DFT results

With r²SCAN+SOC, we obtain for the (1 0 0) Ti₂Ta₂Zn surface [Fmmm, orthorhombic] (slab thickness = 3.5 Å) a work function of 4.12 eV. Calculations on the neutral Nᵢ defect in TaFePt₁₄ [P4/mmm, tetragonal] (32-atom simulation cell) with DFT (PBEsol) yield a density of states within about 0.4 eV of the Fermi level of 0.995 states/eV per atom, a spin polarisation near the Fermi level of -2.73 %, a net spin moment of the cell of 8.361 μB and a largest spin moment on one atom of 3.235 μB. With DFT (PBEsol), we obtain for BaZnOS [Cmc2₁, orthorhombic] a density of 4.962 g/cm³, a mean distance to the nearest neighbour of 2.179 Å and a mean distance from Zn to its nearest neighbour of 1.887 Å. With HISS, we obtain for the As_Hg defect in stannite-type Cu₂HgGeS₄ (substitution level 1/4) (remark: doubtful) a net spin moment of the cell of 0.500 μB and a largest spin moment on one atom of 0.176 μB. With DFT (PBEsol), we obtain for S substituting for P (site 1 of 2) in Al3P2Sb [P3m1] (1 in 18) (remark: doubtful) a substitution energy of 0.05 eV. Calculations on the (100) surface of B2NP [Pmn21] (4.3 Å film) with r²SCAN+D3(BJ)-ATM yield an ionization energy of 6.13 eV. With Hartree-Fock, we obtain for Te substituting for I in ThPbI6 [P-31c] (1 in 24) a net spin moment of the cell of 1 μB and a largest spin moment on one atom of 0.670 μB. Calculations on the (11-20) Rb₃HCl₂ surface [P-3m1, trigonal] (slab thickness = 9.0 Å) with DFT (PBEsol) yield an ionization energy of 3.78 eV.